First-principles data

formula  symmetry  functional  result
Cu6RhF12  R-3  r2SCAN+U  states at the Fermi level 0.43 per eV per atom
Ba<sub>2</sub>Ge<sub>2</sub>In  P4/mbm  r²SCAN  colour CIELAB (L*) 76; colour CIELAB (a*) 4; colour CIELAB (b*) 4; colour CIELAB (C*) 6
GaLaMgPd<sub>2</sub>  I-4m2  r²SCAN  plasma frequency 4.85 eV; rms Fermi velocity 5.87 ×10⁵ m/s; resistivity times mean free path 12.7 ×10⁻¹⁶ Ω m²; lowest plasma frequency 3.97 eV; highest plasma frequency 5.24 eV; resistivity times mean free path along best axis 10.8 ×10⁻¹⁶ Ω m²
LaIr3P2  C2/m  r²SCAN  plasma frequency 2.11 eV; rms Fermi velocity 3.59 ×10⁵ m/s; resistivity times mean free path 41.8 ×10⁻¹⁶ Ω m²; lowest plasma frequency 1.50 eV; highest plasma frequency 2.56 eV; resistivity times mean free path along best axis 27.4 ×10⁻¹⁶ Ω m²
C<sub>16</sub>H<sub>10</sub>  P2<sub>1</sub>/c  r2SCAN+rVV10  distance to the next valence band 0.00 eV
Ba<sub>4</sub>Mn<sub>3</sub>O<sub>12</sub>Ti  R-3m  r2SCAN+U  hole mass (in the ab plane) 2.7 m_e; hole mass (along c) 3.2 m_e
C<sub>2</sub>Hf<sub>4</sub>InTe  P-6m2  r²SCAN  resistivity times mean free path along worst axis 108 ×10⁻¹⁶ Ω m²
Ag<sub>3</sub>Cl<sub>6</sub>Lu  R-3  r2SCAN+rVV10 shifted to the HSE06 gap  refractive index at 589 nm (across c) 1.95; refractive index at 589 nm (along c) 1.93
Au<sub>2</sub>Bi<sub>2</sub>In<sub>2</sub>Rh  C2/m  r²SCAN  bulk modulus 83 GPa
I<sub>7</sub>OV<sub>3</sub>  P3m1  r2SCAN+U+rVV10 shifted to the HSE06 gap  refractive index at long wavelengths 2.71; electronic permittivity 7.32; refractive index at 589 nm 2.21; birefringence at long wavelengths 0.473; birefringence at 589 nm 0.328; onset of direct absorption at 1 per μm 1.26 eV
LaAgTe2  P-421m  r2SCAN+rVV10  electrons per atom (filled shells, Ag 4d) 9.9; band centre from the valence band top (filled shells, Ag 4d) -3.73 eV; electrons per atom (filled shells, La 5d) 1.9; electrons per atom (filled shells, La 4f) 0.2; band centre from the valence band top (filled shells, La 4f) -1.19 eV; electrons per atom (filled shells, Te 5s) 1.7
BiNbO<sub>4</sub>  C2/c  r²SCAN  calculated least direct gap slope with log volume -2.91 eV; hydrostatic bulk modulus 108 GPa
Bi<sub>5</sub>In<sub>2</sub>O<sub>12</sub>  C2/m  r²SCAN  field gradient Vzz (In) 4.28 ×10²¹ V/m²; field gradient's asymmetry (In) 0.01; quadrupole coupling size (In) 79.9 MHz; highest NQR line (In) 13.3 MHz
Hf<sub>2</sub>N<sub>2</sub>O  P1  r²SCAN  elastic constant (C11) 383 GPa; elastic constant (C12) 154 GPa; elastic constant (C13) 152 GPa; elastic constant (C22) 372 GPa; elastic constant (C23) 149 GPa; elastic constant (C33) 369 GPa
FInN  C2/m  r2SCAN+rVV10  hole density of states mass 2.3 m_e; effective density of valence states at 300 K 8.9e+19 per cm³; distance to the next valence band 0.09 eV
Cs2WBr4F2  I4/mmm  r2SCAN+U+rVV10  electron effective mass 12.00 electron masses
FeO<sub>7</sub>P<sub>2</sub>Zn  P-1  HSE06  calculated least direct gap 3.91 eV
Cu<sub>4</sub>O<sub>2</sub>P<sub>4</sub>Th<sub>3</sub>  I4/mmm  r²SCAN  volume 16.1 Å³ per atom
MgNiSc<sub>3</sub>  P2<sub>1</sub>/m  r²SCAN  states at the Fermi level 0.69 per eV per atom
YBiSe3  R3m  r2SCAN+rVV10 shifted to the HSE06 gap  calculated onset above band gap 0.13 eV; onset of direct absorption at 10 per μm 2.30 eV; direct absorption at 589 nm 5.2 per μm; efficiency of an ideal solar cell 0.5 μm thick by direct absorption 26.8 %
Ti3Ni4Al2  P-3m1  r²SCAN  colour CIELAB (L*) 76; colour CIELAB (a*) -1; colour CIELAB (b*) -3; colour CIELAB (C*) 3
Ba<sub>2</sub>Cu<sub>3</sub>O<sub>6</sub>Sm  P4/mmm  r2SCAN+U  field gradient Vzz (Ba) 14.2 ×10²¹ V/m²; field gradient's asymmetry (Ba) 0.00; quadrupole coupling size (Ba) 81.0 MHz; highest NQR line (Ba) 40.5 MHz
Rb3LiCe2S6  C2/m  r2SCAN+rVV10  energy above hull 23 meV/atom; cohesive energy 4.41 eV/atom; density 3.72 g/cm³
Sm2MnGa6  Fm-3m  r²SCAN  reflectance (450 nm) 53 %; reflectance (550 nm) 53 %; reflectance (633 nm) 56 %; reflectance (650 nm) 55 %